Computed values

compound & symmetry & method & result & experiment \\
\hline
ScV$_{15}$O$_{24}$ & #1 & r2SCAN+U & density 4.84 g/cm³; energy above competing phases 10 meV/atom & - \\
V$_5$P$_3$ & #193 & r2SCAN & density 5.81 g/cm³; energy above competing phases 63 meV/atom; cohesive energy 5.04 eV/atom; states at Fermi level 0.78 per eV per atom & - \\
AsTeSe2 & P1 & rev-vdW-DF2 & density 5.02 g/cm³; energy above competing phases 99 meV/atom & - \\
LiBr·H$_2$O & #63 & r2SCAN & density 2.75 g/cm³; energy above competing phases -9 meV/atom; cohesive energy 3.44 eV/atom & LiBr(H2O) (phase not stated): density = 2.51 g/cm³ \\
Hf$_3$AlC & #221 & r2SCAN & density 10.85 g/cm³; energy above competing phases 140 meV/atom; cohesive energy 6.60 eV/atom; states at Fermi level 0.45 per eV per atom & - \\
FeOBr & Pmmn & r2SCAN+U & density 4.47 g/cm³; energy above competing phases 11 meV/atom & - \\
La$_2$Cu$_4$Zn$_5$ & #69 & r2SCAN & density 7.37 g/cm³; energy above competing phases 26 meV/atom; cohesive energy 3.07 eV/atom; states at Fermi level 0.43 per eV per atom & - \\
MgCd$_4$Te$_5$ & #119 & r2SCAN+rVV10 & density 5.37 g/cm³; energy above competing phases 1 meV/atom; cohesive energy 2.58 eV/atom & - \\